Calculated properties

r2SCAN meta-GGA predicts that tetragonal W4CrFePtCu (P4/nmm) (remark: the magnetic order is undecided) has a largest atom-resolved magnetic moment of 3.14 μ_B, a μ0M of 0.26 T, an abs((N_↑ − N_↓)/(N_↑ + N_↓)) at EF of 5 % and a FM stabilisation energy against the most favourable competing order of -208.2 meV per magnetic atom.
r2SCAN meta-GGA predicts that orthorhombic Ca2La3Ge5 (Cmcm) has a heat of formation of -0.85 eV/atom.
r2SCAN+U gives triclinic La2NiMnO6 (P-1) a volumetric mass density of 6.63 g/cc and a decomposition energy (negative if stable) of 92 meV/atom.
r2SCAN meta-GGA predicts that the (11-20) facet of trigonal ZrNb3Fe8 (P3m1) has a surface energy per unit area of 2.63 J/m^2.